First-principles data

PBEsol run on Ta2Nb2CN2 [F222, #22] finished: DOS near EF (about ±0.4 eV) = 0.437 states/eV per atom
LDA run on CoNi2Si6(001) slab [Immm, #71], 11.3 Å film finished: DOS near EF (about ±0.2 eV) = 0.218 states/eV per atom
PBEsol run on Cs4F2ICl [P4/m, #83] (remark: doubtful) finished: hole effective mass (harmonic mean over directions) = 0.831 mₑ
r2SCAN+rVV10 run on TiV3O8 [C2/m, #12] (remark: doubtful: it includes the strain energy of another functional's geometry) finished: ΔHf = -2.8 eV atom⁻¹
rev-vdW-DF2 run on TiMoTe4 [Pmn21, #31], ultrathin sheet, 1 layer finished: ΔHf = -0.3 eV atom⁻¹
PBEsol run on ZnO(110) slab [P42/mnm, #136], 17.6 Å film finished: surface energy γ = 1.0 J m-2
PET-OMat-S (machine-learned potential) run on ordered Ta0.8Nb0.2C [C2/m, #12] finished: cell volume per atom = 11 Å³ per atom
PBEsol run on B4 MgO(10-10) slab, 11.4 Å film finished: ionization energy = 5.5 eV [lab value: MgO (Fm-3m): ionisation energy = 6.7 eV (MIES)]